{"formula": "reaction Mo(N(CH3)2)2* → Mo(CH3NCH2)(N(CH3)2)* + H* on Si-terminated tetragonal MoSi2(112)", "xc": "harmonic transition-state theory on optB88-vdW//rev-vdW-DF2", "remark": "the same calculation in rev-vdW-DF2 missed its lab check on barriers; the barrier may be too low, as DFT didn't follow the whole path", "log10 of the forward rate constant in s⁻¹ (200 °C)": 6.2, "log10 of the forward rate constant in s⁻¹ (300 °C)": 7.4, "log10 of the forward rate constant in s⁻¹ (400 °C)": 8.2, "log10 of the backward rate constant in s⁻¹ (300 °C, per site at unit coverages)": 7.5}
{"formula": "reaction RuO(chd)* → Ru(chd)* + O* on Ru(10-15)", "case": "chd: 1,3-cyclohexadiene", "xc": "harmonic transition-state theory on RPBE//rev-vdW-DF2", "log10 of the forward rate constant in s⁻¹ (200 °C)": 7.4, "log10 of the forward rate constant in s⁻¹ (300 °C)": 8.5, "log10 of the forward rate constant in s⁻¹ (400 °C)": 9.3, "log10 of the backward rate constant in s⁻¹ (300 °C, per site at unit coverages)": 2.5}
{"formula": "RuCl(CO)* dissociation to RuCl* + CO* over the Ru/Si-terminated CsCl-type RuSi(110) slab", "xc": "harmonic transition-state theory on r²SCAN+rVV10//rev-vdW-DF2", "remark": "the same calculation in rev-vdW-DF2 missed its lab check on barriers", "log10 of the forward rate constant in s⁻¹ (200 °C)": 3.1, "log10 of the forward rate constant in s⁻¹ (300 °C)": 4.7, "log10 of the forward rate constant in s⁻¹ (400 °C)": 5.8, "log10 of the backward rate constant in s⁻¹ (300 °C, per site at unit coverages)": 7.3}
{"formula": "the reaction Ti(CH3C(CH2)CH3)F3* → TiF3* + CH3C(CH2)CH3* on Al-terminated γ-TiAl(110)", "xc": "harmonic transition-state theory on r²SCAN+rVV10//rev-vdW-DF2", "remark": "the same calculation in rev-vdW-DF2 missed its lab check on barriers; the slab's lower magnetic state isn't used", "log10 of the forward rate constant in s⁻¹ (200 °C)": 2.1, "log10 of the forward rate constant in s⁻¹ (300 °C)": 3.9, "log10 of the forward rate constant in s⁻¹ (400 °C)": 5.2}
{"formula": "reaction cyclo[CCHCHCHCH]* → cyclo[CCCHCHCH]* + H* on Si-terminated ZrSi2(021) (axes c < a < b)", "xc": "harmonic transition-state theory on RPBE//rev-vdW-DF2", "log10 of the forward rate constant in s⁻¹ (200 °C)": 6.1, "log10 of the forward rate constant in s⁻¹ (300 °C)": 7.4, "log10 of the forward rate constant in s⁻¹ (400 °C)": 8.3, "log10 of the backward rate constant in s⁻¹ (300 °C, per site at unit coverages)": 3.2}
{"formula": "reaction Rh(cod)(Cp)* → Rh(cod)* + (Cp)* on Rh(111)", "case": "cod: 1,5-cyclooctadiene", "xc": "harmonic transition-state theory on RPBE//rev-vdW-DF2", "remark": "the path may rise further; only an estimate, as no saddle converged; the reactant is unbound in this method, so this means little", "log10 of the forward rate constant in s⁻¹ (200 °C)": 6.5, "log10 of the forward rate constant in s⁻¹ (300 °C)": 7.5, "log10 of the forward rate constant in s⁻¹ (400 °C)": 8.2}
{"formula": "reaction Ti(CH3)2Cp2* → Ti(cyclo[CCHCHCHCH])(CH3)2(Cp)* + H* on Si-terminated C54-TiSi2(111)", "xc": "harmonic transition-state theory on rev-vdW-DF2", "remark": "this method missed its lab check on barriers", "log10 of the forward rate constant in s⁻¹ (200 °C)": 2.2, "log10 of the forward rate constant in s⁻¹ (300 °C)": 3.8, "log10 of the forward rate constant in s⁻¹ (400 °C)": 4.9, "log10 of the backward rate constant in s⁻¹ (300 °C, per site at unit coverages)": 1.1, "log10 of the reaction probability per collision from the gas (300 °C)": -8.1}
{"formula": "the reaction cyclo[C(CHCH2)CHCHCHCH]* → cyclo[C(CHCH)CHCHCHCH]* + H* on Al-terminated RuAl(100)", "xc": "harmonic transition-state theory on optB88-vdW//rev-vdW-DF2", "remark": "the same calculation in rev-vdW-DF2 missed its lab check on barriers", "log10 of the forward rate constant in s⁻¹ (200 °C)": -0.3, "log10 of the forward rate constant in s⁻¹ (300 °C)": 2.1, "log10 of the forward rate constant in s⁻¹ (400 °C)": 3.8, "log10 of the backward rate constant in s⁻¹ (300 °C, per site at unit coverages)": 6.1}
{"formula": "the reaction Mo(NH)F2* → MoNF2* + H* on Mo/N-terminated β-Mo2N(001)", "xc": "harmonic transition-state theory on r²SCAN+rVV10//rev-vdW-DF2", "remark": "the same calculation in rev-vdW-DF2 missed its lab check on barriers; the barrier may be too low, as DFT didn't follow the whole path", "log10 of the forward rate constant in s⁻¹ (200 °C)": 2.5, "log10 of the forward rate constant in s⁻¹ (300 °C)": 4.3, "log10 of the forward rate constant in s⁻¹ (400 °C)": 5.5, "log10 of the backward rate constant in s⁻¹ (300 °C, per site at unit coverages)": 4.2}
{"formula": "decomposition of surface-bound CH₃CH₂CO to surface-bound CH₃CHCO and hydrogen adatom on Co(0001)", "xc": "harmonic transition-state theory on optB88-vdW//rev-vdW-DF2", "remark": "the same calculation in rev-vdW-DF2 missed its lab check on barriers", "log10 of the forward rate constant in s⁻¹ (200 °C)": 7.1, "log10 of the forward rate constant in s⁻¹ (300 °C)": 8.1, "log10 of the forward rate constant in s⁻¹ (400 °C)": 8.8, "log10 of the backward rate constant in s⁻¹ (300 °C, per site at unit coverages)": 8.2}
{"formula": "the reaction SiH3N(CH3)2* → SiH2N(CH3)2* + H* on Si-terminated TaSi2(10-12)", "xc": "harmonic transition-state theory on rev-vdW-DF2", "remark": "this method missed its lab check on barriers", "log10 of the forward rate constant in s⁻¹ (200 °C)": 12.6, "log10 of the forward rate constant in s⁻¹ (300 °C)": 12.8, "log10 of the forward rate constant in s⁻¹ (400 °C)": 12.9, "log10 of the backward rate constant in s⁻¹ (300 °C, per site at unit coverages)": 8.4, "log10 of the reaction probability per collision from the gas (300 °C)": 0.0}
{"formula": "CH₃NH₂* dissociation to CH₃* + NH₂* on CoSi₂(111)-Si", "xc": "harmonic transition-state theory on rev-vdW-DF2", "remark": "this method missed its lab check on barriers", "log10 of the forward rate constant in s⁻¹ (200 °C)": -4.7, "log10 of the forward rate constant in s⁻¹ (300 °C)": -1.4, "log10 of the forward rate constant in s⁻¹ (400 °C)": 1.0, "log10 of the backward rate constant in s⁻¹ (300 °C, per site at unit coverages)": -7.2, "log10 of the reaction probability per collision from the gas (300 °C)": -8.4}
{"formula": "Ti(HBr)(NH₂)* dissociation into Ti(NH₂)* and HBr* on the N/Ti-terminated TiN(100) surface", "xc": "harmonic transition-state theory on RPBE//rev-vdW-DF2", "remark": "freeing the products takes more than this barrier; a reactant or product has no intact minimum", "log10 of the forward rate constant in s⁻¹ (200 °C)": 7.1, "log10 of the forward rate constant in s⁻¹ (300 °C)": 8.0, "log10 of the forward rate constant in s⁻¹ (400 °C)": 8.7}
{"formula": "reaction Ir(CH2CHCHCH2)(Cp)* → Ir(cyclo[CCHCHCHCH])(CH2CHCHCH2)* + H* on Ir(211)", "xc": "harmonic transition-state theory on r²SCAN+rVV10//rev-vdW-DF2", "remark": "the same calculation in rev-vdW-DF2 missed its lab check on barriers; the barrier may be far too high, as the path may not begin at the reactant's lowest pose; DFT didn't follow the whole path", "log10 of the forward rate constant in s⁻¹ (200 °C)": 2.5, "log10 of the forward rate constant in s⁻¹ (300 °C)": 4.4, "log10 of the forward rate constant in s⁻¹ (400 °C)": 5.7, "log10 of the backward rate constant in s⁻¹ (300 °C, per site at unit coverages)": -14.6, "log10 of the reaction probability per collision from the gas (300 °C)": 0.0}
{"formula": "reaction CpH* → (Cp)* + H* on N-terminated ε-TaN(10-11)", "xc": "harmonic transition-state theory on RPBE//rev-vdW-DF2", "log10 of the forward rate constant in s⁻¹ (200 °C)": 0.4, "log10 of the forward rate constant in s⁻¹ (300 °C)": 2.8, "log10 of the forward rate constant in s⁻¹ (400 °C)": 4.5, "log10 of the backward rate constant in s⁻¹ (300 °C, per site at unit coverages)": -2.5, "log10 of the reaction probability per collision from the gas (300 °C)": -5.3}
{"formula": "reaction Mo((CH3)3CN)2Cl2* + BH2* → Mo((CH3)3CN)2Cl* + BH2Cl* on Mo(110)", "xc": "harmonic transition-state theory on RPBE//rev-vdW-DF2", "log10 of the forward rate constant in s⁻¹ (200 °C, per site at unit coverages)": -1.6, "log10 of the forward rate constant in s⁻¹ (300 °C, per site at unit coverages)": 0.8, "log10 of the forward rate constant in s⁻¹ (400 °C, per site at unit coverages)": 2.5, "log10 of the backward rate constant in s⁻¹ (300 °C, per site at unit coverages)": 7.5}
{"formula": "the reaction BH2Br* → BHBr* + H* on W(110)", "xc": "harmonic transition-state theory on RPBE//rev-vdW-DF2", "log10 of the forward rate constant in s⁻¹ (200 °C)": 9.7, "log10 of the forward rate constant in s⁻¹ (300 °C)": 10.4, "log10 of the forward rate constant in s⁻¹ (400 °C)": 11.0, "log10 of the backward rate constant in s⁻¹ (300 °C, per site at unit coverages)": 8.1, "log10 of the reaction probability per collision from the gas (300 °C)": 0.0}
{"formula": "the reaction CNH* → CN* + H* on Sc/Si-terminated ScSi(010) (axes c < a < b)", "xc": "harmonic transition-state theory on optB88-vdW//rev-vdW-DF2", "remark": "the same calculation in rev-vdW-DF2 missed its lab check on barriers", "log10 of the forward rate constant in s⁻¹ (200 °C)": 3.7, "log10 of the forward rate constant in s⁻¹ (300 °C)": 5.5, "log10 of the forward rate constant in s⁻¹ (400 °C)": 6.8}
{"formula": "SiH₂Cl* dissociation to SiH₂* + Cl* on Si-terminated RhSi(011), a MnP-type structure indexed with b < a < c", "xc": "harmonic transition-state theory on RPBE//rev-vdW-DF2", "log10 of the forward rate constant in s⁻¹ (200 °C)": 11.7, "log10 of the forward rate constant in s⁻¹ (300 °C)": 12.0, "log10 of the forward rate constant in s⁻¹ (400 °C)": 12.1, "log10 of the backward rate constant in s⁻¹ (300 °C, per site at unit coverages)": 9.4}
{"formula": "the reaction MoI3* → MoI2* + I* on Si-terminated Mo3Si(110)", "xc": "harmonic transition-state theory on optB88-vdW//rev-vdW-DF2", "remark": "the same calculation in rev-vdW-DF2 missed its lab check on barriers", "log10 of the forward rate constant in s⁻¹ (200 °C)": 9.8, "log10 of the forward rate constant in s⁻¹ (300 °C)": 10.2, "log10 of the forward rate constant in s⁻¹ (400 °C)": 10.5, "log10 of the backward rate constant in s⁻¹ (300 °C, per site at unit coverages)": 11.2}
{"formula": "decomposition of surface-bound SiH₂I to surface-bound SiHI and hydrogen adatom on Cu(111)", "xc": "harmonic transition-state theory on optB88-vdW//rev-vdW-DF2", "remark": "the same calculation in rev-vdW-DF2 missed its lab check on barriers", "log10 of the forward rate constant in s⁻¹ (200 °C)": 4.7, "log10 of the forward rate constant in s⁻¹ (300 °C)": 6.0, "log10 of the forward rate constant in s⁻¹ (400 °C)": 6.9, "log10 of the backward rate constant in s⁻¹ (300 °C, per site at unit coverages)": 8.3}
{"formula": "cyclo[CH(SiCl)CHCHCHCH](ads) → cyclo[CH(Si)CHCHCHCH](ads) + Cl(ads) on the Ni-terminated (100) surface of δ-Ni₂Si, indexed with b < a < c", "xc": "harmonic transition-state theory on RPBE//rev-vdW-DF2", "remark": "no saddle, as the path falls straight to the products", "log10 of the forward rate constant in s⁻¹ (200 °C)": 12.1, "log10 of the forward rate constant in s⁻¹ (300 °C)": 12.1, "log10 of the forward rate constant in s⁻¹ (400 °C)": 12.1, "log10 of the backward rate constant in s⁻¹ (300 °C, per site at unit coverages)": 10.1}
{"formula": "dissociation AlH* → Al* + H* on Al/Sc-terminated Al₃Sc(111)", "xc": "harmonic transition-state theory on r²SCAN+rVV10//rev-vdW-DF2", "remark": "the same calculation in rev-vdW-DF2 missed its lab check on barriers", "log10 of the forward rate constant in s⁻¹ (200 °C)": 8.9, "log10 of the forward rate constant in s⁻¹ (300 °C)": 9.6, "log10 of the forward rate constant in s⁻¹ (400 °C)": 10.1, "log10 of the backward rate constant in s⁻¹ (300 °C, per site at unit coverages)": 7.4}
{"formula": "reaction AlH3(N(CH3)3)* → AlH3* + N(CH3)3* on Al/Ni-terminated NiAl(110) precovered with 22.4 Ni per nm²", "case": "cell cross-section 0.94 nm^2", "xc": "harmonic transition-state theory on r²SCAN+rVV10//rev-vdW-DF2", "remark": "the same calculation in rev-vdW-DF2 missed its lab check on clean surfaces' barriers; a bond is so stretched that an adsorbate may be little more than its pieces; may include the slab's own magnetism; an adsorbed state may be short-lived; it may split as it lands; the barrier may be far too high, as the path may not begin at the reactant's lowest pose; only an estimate, as no saddle converged; may be too fast, as any rise to the separated fragments isn't counted", "log10 of the forward rate constant in s⁻¹ (200 °C)": 1.3, "log10 of the forward rate constant in s⁻¹ (300 °C)": 3.3, "log10 of the forward rate constant in s⁻¹ (400 °C)": 4.8}
{"formula": "SiHBr(ads) → SiH(ads) + Br(ads) on Si-terminated tetragonal WSi₂(112)", "xc": "harmonic transition-state theory on r²SCAN+rVV10//rev-vdW-DF2", "remark": "the same calculation in rev-vdW-DF2 missed its lab check on barriers; the surface itself rearranges", "log10 of the forward rate constant in s⁻¹ (200 °C)": 10.5, "log10 of the forward rate constant in s⁻¹ (300 °C)": 10.8, "log10 of the forward rate constant in s⁻¹ (400 °C)": 11.0}
{"formula": "surface reaction CH₃NH₂_ads → CH₂NH₂_ads + H_ads on RhAl(110), Al/Rh termination", "xc": "harmonic transition-state theory on r²SCAN+rVV10//rev-vdW-DF2", "remark": "the same calculation in rev-vdW-DF2 missed its lab check on barriers", "log10 of the forward rate constant in s⁻¹ (200 °C)": 4.2, "log10 of the forward rate constant in s⁻¹ (300 °C)": 5.6, "log10 of the forward rate constant in s⁻¹ (400 °C)": 6.5, "log10 of the backward rate constant in s⁻¹ (300 °C, per site at unit coverages)": 5.8, "log10 of the reaction probability per collision from the gas (300 °C)": -1.5}
{"formula": "reaction Hacac* → acac* + H* on Ni/Si-terminated NiSi(111)", "case": "Hacac: acetylacetone (enol), acac: acetylacetonate", "xc": "harmonic transition-state theory on RPBE//rev-vdW-DF2", "log10 of the forward rate constant in s⁻¹ (200 °C)": 13.0, "log10 of the forward rate constant in s⁻¹ (300 °C)": 13.1, "log10 of the forward rate constant in s⁻¹ (400 °C)": 13.1, "log10 of the backward rate constant in s⁻¹ (300 °C, per site at unit coverages)": 1.1, "log10 of the reaction probability per collision from the gas (300 °C)": -7.1}
{"formula": "*Al(C₂H₅)₂Cl → *Al(C₂H₅)₂ + *Cl on Al₃Ti(110) (Al-terminated)", "xc": "harmonic transition-state theory on rev-vdW-DF2", "remark": "this method missed its lab check on barriers; only an estimate, as no saddle converged", "log10 of the forward rate constant in s⁻¹ (200 °C)": 12.4, "log10 of the forward rate constant in s⁻¹ (300 °C)": 12.4, "log10 of the forward rate constant in s⁻¹ (400 °C)": 12.4, "log10 of the backward rate constant in s⁻¹ (300 °C, per site at unit coverages)": 12.2, "log10 of the reaction probability per collision from the gas (300 °C)": 0.0}
{"formula": "surface reaction CH₃C(C)CH₂_ads → CH₃C(C)CH_ads + H_ads on CoAl(110), Al/Co termination", "xc": "harmonic transition-state theory on rev-vdW-DF2", "remark": "this method missed its lab check on barriers", "log10 of the forward rate constant in s⁻¹ (200 °C)": 5.7, "log10 of the forward rate constant in s⁻¹ (300 °C)": 7.0, "log10 of the forward rate constant in s⁻¹ (400 °C)": 7.9, "log10 of the backward rate constant in s⁻¹ (300 °C, per site at unit coverages)": 5.2}
{"formula": "CH₃CNC(CH₂)CH₂(a) → CH₂C(CH₂)NCCH₂(a) + H(a) on the Al-terminated (001) face of θ-CuAl₂", "xc": "harmonic transition-state theory on RPBE//rev-vdW-DF2", "remark": "the surface itself rearranges", "log10 of the forward rate constant in s⁻¹ (200 °C)": 3.4, "log10 of the forward rate constant in s⁻¹ (300 °C)": 5.1, "log10 of the forward rate constant in s⁻¹ (400 °C)": 6.3, "log10 of the backward rate constant in s⁻¹ (300 °C, per site at unit coverages)": 5.8}